According to optB88-vdW//rev-vdW-DF2, CH3OH* → CH2OH* + H* on Mo(110) already carrying 8.9 × 10¹⁴ Cl adatoms/cm² (1.12 nm² cell) (remark: the same calculation in rev-vdW-DF2 missed its lab check on clean surfaces' barriers; the layer rearranges into a higher form than its reference, and a lower one may exist; it binds differently on the clean surface) has a ΔΔE_TS (covered − clean, each vs. gas phase) of 1.49 eV.
According to r²SCAN+rVV10//rev-vdW-DF2, the reaction CoCp(CO)2* → Co(CO)2* + (Cp)* on Si-terminated CoSi2(111) precovered with 3.4 (Cp) per nm² (1.49 nm² cell) (remark: the same calculation in rev-vdW-DF2 missed its lab check on clean surfaces' barriers; the barrier may be far too high, as the path may not begin at the reactant's lowest pose; the layer rearranges into a higher form than its reference, and a lower one may exist; the search may have missed a lower arrangement of the layer; DFT didn't follow the whole path; it binds differently on the clean surface; the clean surface's value is doubtful) has a ΔΔE_TS (covered − clean, each vs. gas phase) of 2.14 eV.
At the r²SCAN+rVV10//rev-vdW-DF2 level, the reaction H2O* → OH* + H* on Ir(211) precovered with 1.6 (Cp) per nm² (1.82 nm² cell) (remark: the same calculation in rev-vdW-DF2 missed its lab check on clean surfaces' barriers; the clean surface's cell may differ in width) shows a ΔΔE_TS (covered − clean, each vs. gas phase) of 0.02 eV.
At the optB88-vdW//rev-vdW-DF2 level, SiH4* + Br* → SiH3* + HBr* on Si-terminated NbSi2(10-12) with a Br precoverage of 6.5 per nm² (1.53 nm² cell) (remark: the same calculation in rev-vdW-DF2 missed its lab check on clean surfaces' barriers; the barrier may be too high, as the path starts above the reactants' lowest state; the surface itself rearranges; the layer rearranges into a higher form than its reference, and a lower one may exist; it binds differently on the clean surface; the clean surface's value is doubtful) shows a ΔΔE_TS (covered − clean, each vs. gas phase) of 1.60 eV.
At the optB88-vdW//rev-vdW-DF2 level, SiH2I2* dissociation into SiH2I* and I* on the Si-terminated (112) surface of tetragonal WSi2 with 12.9 preadsorbed O atoms per nm² (1.24 nm² cell) (remark: the same calculation in rev-vdW-DF2 missed its lab check on clean surfaces' barriers; the surface itself rearranges; may include a further rebuilding of the surface; only an estimate, as no saddle converged; it binds differently on the clean surface) shows a ΔΔE_TS (covered − clean, each vs. gas phase) of 1.08 eV.
According to r²SCAN+rVV10//rev-vdW-DF2, the reaction ScCp2Cl* → Sc(cyclo[CCHCHCHCH])CpCl* + H* on Al/Sc-terminated Al3Sc(111) precovered with 3.4 CH3CH(CH2)CH3 per nm² (2.03 nm² cell) (remark: the same calculation in rev-vdW-DF2 missed its lab check on clean surfaces' barriers; it binds differently on the clean surface) has a ΔΔE_TS (covered − clean, each vs. gas phase) of 1.89 eV.
According to RPBE//rev-vdW-DF2, the reaction Mo(N(CH3)2)4* → Mo(CH3NCH2)(N(CH3)2)3* + H* on Si-terminated tetragonal MoSi2(112) precovered with 4.8 I per nm² (1.65 nm² cell) (remark: the layer rearranges into a higher form than its reference, and a lower one may exist; it binds differently on the clean surface) has a ΔΔE_TS (covered − clean, each vs. gas phase) of 0.86 eV.
According to RPBE//rev-vdW-DF2, the reaction AlH(CH3)2* → AlH(CH3)* + CH3* on Al/Ni-terminated NiAl(110) precovered with 3.0 Me-amd per nm² (1.64 nm² cell, Me-amd: N,N'-dimethylacetamidinate) (remark: the barrier may be too high, as the path starts above the reactants' lowest state; the layer rearranges into a higher form than its reference, and a lower one may exist; the clean surface's cell may differ in width) has a ΔΔE_TS (covered − clean, each vs. gas phase) of 2.41 eV.
According to RPBE//rev-vdW-DF2, the reaction Rh(acac)3* → Rh(CH3C(O)CHC(CH2)O)(acac)2* + H* on Rh(211) precovered with 1.1 acac per nm² (1.78 nm² cell, acac: acetylacetonate) (remark: the barrier may be too high, as the path starts above the reactants' lowest state) has a ΔΔE_TS (covered − clean, each vs. gas phase) of 1.44 eV.
At the r²SCAN+rVV10//rev-vdW-DF2 level, the reaction Zn(C2H5)2* → Zn(C2H5)* + C2H5* on Ru(0001) precovered with 3.1 Me-amd per nm² (1.59 nm² cell, Me-amd: N,N'-dimethylacetamidinate) (remark: the same calculation in rev-vdW-DF2 missed its lab check on clean surfaces' barriers; the clean surface's cell may differ in width; the clean surface's value is doubtful; the top lies below the separated reactants or products) shows a ΔΔE_TS (covered − clean, each vs. gas phase) of 0.43 eV.
According to RPBE//rev-vdW-DF2, AlCl(ads) → Al(ads) + Cl(ads) on RhAl(110) (Al/Rh termination) with 8.9 O nm⁻² preadsorbed (1.01 nm² cell) (remark: the saddle has no imaginary mode on a rigid slab; the surface itself rearranges; the layer rearranges into a higher form than its reference, and a lower one may exist; may include a further rebuilding of the surface) has a ΔΔE_TS (covered − clean, each vs. gas phase) of -0.85 eV.
At the RPBE//rev-vdW-DF2 level, the reaction SiH3CH3* → SiH2CH3* + H* on Co/Si-terminated CoSi(100) precovered with 1.3 iPr-amd per nm² (1.56 nm² cell, iPr-amd: N,N'-diisopropylacetamidinate) (remark: the clean surface's cell may differ in width) shows a ΔΔE_TS (covered − clean, each vs. gas phase) of 0.47 eV.
At the optB88-vdW//rev-vdW-DF2 level, the reaction N(CH3)2* → CH3NCH2* + H* on Si-terminated Mo3Si(110) precovered with 11.8 Si per nm² (1.35 nm² cell) (remark: the same calculation in rev-vdW-DF2 missed its lab check on clean surfaces' barriers; the barrier may be too low, as DFT didn't follow the whole path) shows a ΔΔE_TS (covered − clean, each vs. gas phase) of 0.37 eV.
At the RPBE//rev-vdW-DF2 level, the reaction SiCl* → Cl* + Si* on Ru/Si-terminated CsCl-type RuSi(110) precovered with 14.4 Si per nm² (0.97 nm² cell) (remark: the barrier may be too high, as the path starts above the reactants' lowest state; the saddle has no imaginary mode on a rigid slab; the surface itself rearranges) shows a ΔΔE_TS (covered − clean, each vs. gas phase) of 0.46 eV.
According to optB88-vdW//rev-vdW-DF2, the reaction Cu(hfac)2* → Cu(hfac)* + hfac* on Al-terminated θ-CuAl2(001) precovered with 21.9 Cu per nm² (1.83 nm² cell, hfac: hexafluoroacetylacetonate) (remark: the same calculation in rev-vdW-DF2 missed its lab check on clean surfaces' barriers; the surface itself rearranges; counts from the reactant's rearranged layer; the layer is metastable; only an estimate, as no saddle converged; it binds differently on the clean surface) has a ΔΔE_TS (covered − clean, each vs. gas phase) of 3.34 eV.
At the r²SCAN+rVV10//rev-vdW-DF2 level, the reaction Ti(C6H6)2* → Ti(cyclo[CCHCHCHCHCH])(C6H6)* + H* on Si-terminated C54-TiSi2(111) precovered with 3.9 N(CH3)2 per nm² (1.82 nm² cell) (remark: the same calculation in rev-vdW-DF2 missed its lab check on clean surfaces' barriers; the surface itself rearranges; the layer rearranges into a higher form than its reference, and a lower one may exist; the search may have missed a lower arrangement of the layer; it binds differently on the clean surface) shows a ΔΔE_TS (covered − clean, each vs. gas phase) of 1.82 eV.